DFT results

[PBEsol] cubic ScIrFeGa [F-43m]: volume per atom = 14.0 Å³ per atom
[MACE-MPA-0 (machine-learned potential)] trigonal CsInCdBr6 [P312]: Hill shear modulus = 5.25 GPa, E_VRH = 13.80 GPa, second-order elastic constant C11 = 23.35 GPa, second-order elastic constant C12 = 10.55 GPa, second-order elastic constant C13 = 7.23 GPa, second-order elastic constant C33 = 17.02 GPa